the gas-phase reaction GaF3(PMe3) → GaF3 + PMe3 by a collision-limit estimate on PBE0-D3(BJ) (remark: not checked against measurements) => log10 of an upper bound on the high-pressure rate constant in s⁻¹ at 200 °C -0.7, log10 of an upper bound on the high-pressure rate constant in s⁻¹ at 300 °C 2.5, log10 of an upper bound on the high-pressure rate constant in s⁻¹ at 400 °C 4.8
amorphous SiBCN network in which 8% of the atoms are hydrogen (simulation cell Si28B24N54C8H10), reaction B-C + NH3 → B-NH2 + H-C of one molecule with one B-C bond, at one 1.62 Å bond picked as typical, with the attacked B bonded to 2 N and 1 C, and the leaving C to 3 B and 1 Si at angles of 104°, 113° and 133° to the bond by PBE0-D3(BJ) on r2SCAN+rVV10 geometries (remark: the same calculation in r2SCAN+rVV10 missed its lab check on reaction energies; the glass is a bond-switching model; this glass's gap and easiest reactions may be those of defects) => reaction energy relative to the gas-phase molecule and the pristine glass (negative = exothermic) -0.58 eV